{"compound": "wurtzite GaN with Gd on 16.7% of the cation sites", "system": "(0001) film at 0% biaxial strain, one quasi-random Ga40Gd8N48 cell, single domain", "method": "DFT-r2SCAN", "remark": "not checked against measurements", "elastic tensor component C11 [GPa]": 281, "elastic tensor component C12 [GPa]": 127, "elastic tensor component C13 [GPa]": 109, "elastic tensor component C33 [GPa]": 286, "elastic tensor component C44 [GPa]": 74}
{"compound": "wurtzite-type AlN doped with titanium on 2.08% of the cation sites and carbon on 2.08% of the anion sites", "system": "unstressed single-domain crystal, disorder represented by a single Al47TiCN47 quasirandom cell", "method": "DFT-HSE06", "remark": "not checked against measurements", "elastic tensor component C11 [GPa]": 402, "elastic tensor component C12 [GPa]": 142, "elastic tensor component C13 [GPa]": 111, "elastic tensor component C33 [GPa]": 370, "elastic tensor component C44 [GPa]": 121}
{"compound": "Pca2₁ ZrO2", "system": "(011) film, -3% biaxial strain, single domain, axis 1 = long axis, axis 3 ∥ P (fluorite reference)", "method": "r2SCAN+rVV10", "remark": "not checked against measurements", "elastic tensor component C11 [GPa]": 453, "elastic tensor component C22 [GPa]": 434, "elastic tensor component C33 [GPa]": 384, "elastic tensor component C23 [GPa]": 144, "elastic tensor component C13 [GPa]": 145, "elastic tensor component C12 [GPa]": 194}
{"compound": "Sc-substituted wurtzite AlN (8.33% cation-site substitution)", "system": "(0001) growth plane, +3% biaxial strain, one quasi-random Al44Sc4N48 simulation cell, free of domain walls", "method": "DFT (LDA)", "remark": "not checked against measurements", "elastic tensor component C11 [GPa]": 325, "elastic tensor component C12 [GPa]": 114, "elastic tensor component C13 [GPa]": 120, "elastic tensor component C33 [GPa]": 224, "elastic tensor component C44 [GPa]": 124}
{"compound": "Pca2₁ HfO2", "system": "stress-free, single domain, axis 1 the long one and 3 along the polarization as counted from fluorite", "method": "DFT-PBEsol", "remark": "not checked against measurements", "elastic tensor component C11 [GPa]": 395, "elastic tensor component C22 [GPa]": 400, "elastic tensor component C33 [GPa]": 390, "elastic tensor component C23 [GPa]": 132, "elastic tensor component C13 [GPa]": 120, "elastic tensor component C12 [GPa]": 155}
{"compound": "polar orthorhombic (Pca21) Hf0.5Zr0.5O2 with Al on 3.12% of the cation sites and Ta on 3.12% of the cation sites", "system": "stress-free, one quasi-random Hf15Zr15AlTaO64 cell, single domain, axis 1 the long one and 3 along the polarization as counted from fluorite", "method": "DFT-PBEsol", "remark": "not checked against measurements", "elastic tensor component C11 [GPa]": 355, "elastic tensor component C22 [GPa]": 382, "elastic tensor component C33 [GPa]": 376, "elastic tensor component C23 [GPa]": 127, "elastic tensor component C13 [GPa]": 107, "elastic tensor component C12 [GPa]": 138}
{"compound": "wurtzite Ga0.75Sc0.25N with O on 6.25% of the anion sites and compensating vacancies on 2.08% of the cation sites", "system": "stress-free, one quasi-random Ga35Sc12N45O3 cell, single domain", "method": "DFT-r2SCAN", "remark": "not checked against measurements", "elastic tensor component C11 [GPa]": 284, "elastic tensor component C12 [GPa]": 130, "elastic tensor component C13 [GPa]": 113, "elastic tensor component C33 [GPa]": 252, "elastic tensor component C44 [GPa]": 76}
{"compound": "Pca21-phase ZrO2 with aluminum on 6.25% of its cation sites, 1.56% of its O sites vacant to compensate and a further 1.56% vacant without compensation", "system": "zero stress, single Zr30Al2O62 SQS, single domain, axis 1 ∥ long axis, axis 3 ∥ P (fluorite reference)", "method": "DFT (LDA)", "remark": "not checked against measurements", "elastic tensor component C11 [GPa]": 355, "elastic tensor component C22 [GPa]": 386, "elastic tensor component C33 [GPa]": 380, "elastic tensor component C23 [GPa]": 137, "elastic tensor component C13 [GPa]": 122, "elastic tensor component C12 [GPa]": 152}
{"compound": "polar orthorhombic (Pca21) Hf0.5Zr0.5O2 with Ca on 3.12% of the cation sites and compensating vacancies on 1.56% of the O sites", "system": "(111) film at 0% biaxial strain, one quasi-random Zr16Hf15CaO63 cell, single domain, axis 1 the long one and 3 along the polarization as counted from fluorite", "method": "r2SCAN+rVV10", "remark": "not checked against measurements", "elastic tensor component C11 [GPa]": 378, "elastic tensor component C22 [GPa]": 389, "elastic tensor component C33 [GPa]": 384, "elastic tensor component C23 [GPa]": 128, "elastic tensor component C13 [GPa]": 118, "elastic tensor component C12 [GPa]": 150}
{"compound": "Ca/Sn co-substituted wurtzite GaN with cation-site fractions of 8.33% Ca and 8.33% Sn", "system": "unstressed single-domain crystal, disorder represented by a single Ga40Ca4Sn4N48 quasirandom cell", "method": "DFT-HSE06", "remark": "not checked against measurements", "elastic tensor component C11 [GPa]": 311, "elastic tensor component C12 [GPa]": 123, "elastic tensor component C13 [GPa]": 101, "elastic tensor component C33 [GPa]": 317, "elastic tensor component C44 [GPa]": 84}
{"compound": "polar orthorhombic (Pca21) HfO2 with Cr on 12.5% of the cation sites and compensating vacancies on 3.12% of the O sites", "system": "zero stress, single Hf28Cr4O62 SQS, single domain, axis 1 ∥ long axis, axis 3 ∥ P (fluorite reference)", "method": "DFT (LDA)", "remark": "not checked against measurements", "elastic tensor component C11 [GPa]": 383, "elastic tensor component C22 [GPa]": 384, "elastic tensor component C33 [GPa]": 392, "elastic tensor component C23 [GPa]": 142, "elastic tensor component C13 [GPa]": 131, "elastic tensor component C12 [GPa]": 161}
{"compound": "wurtzite GaN with In on 33.3% of the cation sites", "system": "(0001) film at +2% biaxial strain, one quasi-random Ga32In16N48 cell, single domain", "method": "DFT-PBEsol", "remark": "not checked against measurements", "elastic tensor component C11 [GPa]": 261, "elastic tensor component C12 [GPa]": 95, "elastic tensor component C13 [GPa]": 86, "elastic tensor component C33 [GPa]": 276, "elastic tensor component C44 [GPa]": 76}
{"compound": "wurtzite Zn0.67Mg0.33O with uncompensated vacancies on 4.17% of the O sites", "system": "stress-free, one quasi-random Zn32Mg16O46 cell, single domain", "method": "DFT (LDA)", "remark": "not checked against measurements", "elastic tensor component C11 [GPa]": 206, "elastic tensor component C12 [GPa]": 119, "elastic tensor component C13 [GPa]": 104, "elastic tensor component C33 [GPa]": 185, "elastic tensor component C44 [GPa]": 44}
{"compound": "w-AlN with Mg at 6.25% of the metal sites and charge-balancing vacancies at 2.08% of the N sites", "system": "unstressed single-domain crystal, disorder represented by a single Al45Mg3N47 quasirandom cell", "method": "DFT-HSE06", "remark": "not checked against measurements", "elastic tensor component C11 [GPa]": 370, "elastic tensor component C12 [GPa]": 134, "elastic tensor component C13 [GPa]": 107, "elastic tensor component C33 [GPa]": 336, "elastic tensor component C44 [GPa]": 111}
{"compound": "wurtzite AlN with La on 33.3% of the cation sites", "system": "(0001) film at -3% biaxial strain, one quasi-random Al32La16N48 cell, single domain", "method": "DFT-PBEsol", "remark": "not checked against measurements", "elastic tensor component C11 [GPa]": 212, "elastic tensor component C12 [GPa]": 129, "elastic tensor component C13 [GPa]": 103, "elastic tensor component C33 [GPa]": 239, "elastic tensor component C44 [GPa]": 37}
{"compound": "B-substituted wurtzite AlN (12.5% cation-site substitution)", "system": "unstressed single-domain crystal, disorder represented by a single Al42B6N48 quasirandom cell", "method": "DFT-PBEsol", "remark": "not checked against measurements", "elastic tensor component C11 [GPa]": 401, "elastic tensor component C12 [GPa]": 142, "elastic tensor component C13 [GPa]": 114, "elastic tensor component C33 [GPa]": 378, "elastic tensor component C44 [GPa]": 119}